- NiPtS2 (I4122): LDA (remark: doubtful: it includes the strain energy of another functional's geometry) formation enthalpy -0.5 eV per atom
- (010)-oriented Ba₃LaO₄ surface (No. 12), 7.5 Å film: GGA-PBEsol density of states within about 0.2 eV of the Fermi energy 0.452 states/eV per atom
- (100)-oriented AuAg₄In surface (No. 65), 8.2 Å film: r²SCAN (remark: doubtful) density of states within about 0.2 eV of the Fermi energy 0.303 states/eV per atom
- NiAg₈ (No. 139): GGA-PBEsol (remark: without LO-TO splitting) maximum zone-center phonon frequency (no LO-TO splitting) 176 cm⁻¹
- Pd₇ZnSb₂As₂ (No. 12): GGA-PBEsol density of states within about 0.4 eV of the Fermi energy 0.460 states/eV per atom
- Sr3Pd4Bi2Sb2 (P-3m1), In substituting for Bi, 1 in 8: r²SCAN length of lattice vector a 4.779 angstrom, lattice parameter c 14.27 angstrom, ⟨dNN⟩ (dopant site, 4-fold coordination) 2.870 angstrom, change in average atomic volume -0.273 %
- Al₂NP (No. 31): r²SCAN volume per atom 15 A^3/atom
- MoCrPt14 (P4/mmm), neutral Pt vacancy (site 4 of 5), 32-atom cell: r²SCAN density of states within about 0.4 eV of the Fermi energy 0.987 states/eV per atom, degree of spin polarisation around EF 13.31 %, total spin magnetic moment of the cell 4.99 Bohr magnetons, largest single-site spin moment (m_max) 3.084 Bohr magnetons
- MoRu (No. 5): vdW-DF-cx (remark: doubtful: it includes the strain energy of another functional's geometry) formation enthalpy 0.1 eV per atom
- phenacite-type germanium(IV) nitride, rhenium dopant on a germanium site, 1 in 18: r²SCAN (remark: doubtful: two programs disagree under PBEsol) largest single-site spin moment (m_max) 0.454 Bohr magnetons
- V3W2Mo3 (Immm), (010) surface, 10.9 Å film: N12 (remark: doubtful: it includes the strain energy of another functional's geometry) γ_surf 3.2 J/m2
- Sc₄Al₄SO₁₁ (No. 1), middle pair: GGA-PBEsol defect pairing energy (negative when pairing is favourable) -0.634 eV
- WPt2 (Cmcm): GGA-PBEsol formation enthalpy -0.4 eV per atom
- Be2HgZnTe2Se2 (Cm): GGA-PBEsol (remark: doubtful: the gap is so narrow that the bands may be inverted) reciprocal of the direction-averaged inverse hole effective mass 0.217 m₀
- (112̄0)-oriented Sc₄PtAu₂Zn surface (No. 166), 7.0 Å film: r2SCAN+SOC workfunction 3.7 eV
- PuIn (P4/mmm): GGA-PBEsol density of states within about 0.2 eV of the Fermi energy 2.415 states/eV per atom, avg. Fermi velocity vF 1.694 10⁵ m/s, degree of spin polarisation around EF 81.89 %, largest single-site spin moment (m_max) 5.186 Bohr magnetons
- Al₂W₅ (No. 166): GGA-PBEsol volume per atom 15 A^3/atom
- Hf2SnSe6 (P-31m), sheet, 3 layers: TASK IP 6.2 eV
- Fe₃PtN (No. 221): TM total magnetic moment per atom 1.6 Bohr magnetons per atom; vs observed: saturation moment per atom 1.55 μB
- LaIrSbO6 (P312), F substituting for O, 1 in 18: GGA-PBEsol density of states within about 0.4 eV of the Fermi energy 0.482 states/eV per atom, degree of spin polarisation around EF -28.67 %, total spin magnetic moment of the cell 1.981 Bohr magnetons, largest single-site spin moment (m_max) 0.377 Bohr magnetons
- (110)-oriented InSn surface (No. 141), 8.6 Å film: LDA theoretical band-gap energy 0.0 eV; vs observed: bulk InSn (phase not stated): band gap 0 eV (a metal, no gap)
- (010)-oriented BaAg₅Ga₂ surface (No. 71), 11.3 Å film: WC (remark: doubtful: it includes the strain energy of another functional's geometry) γ_surf 1.0 J/m2
- NbMo₃Co₃ (No. 187): GGA-PBEsol density of states within about 0.4 eV of the Fermi energy 1.071 states/eV per atom, isotropic shear modulus μ (Hill approximation) 132.6 GPa, Young's modulus E in the Hill approximation 342.8 GPa, ω_max(Γ) of the simulation cell 351.6 cm⁻¹, mixing energy relative to Mo₄Co₃ and Nb₄Co₃ in the P6/mmm structure -28.88 meV atom⁻¹, isotropic Poisson ratio (VRH) 0.292
- LiNbO3-type ZnTiO3 (R3c), Ca substituting for Zn, 1 in 8: SevenNet-0+D3(BJ) (machine-learned potential) substitutional energy -3.7 eV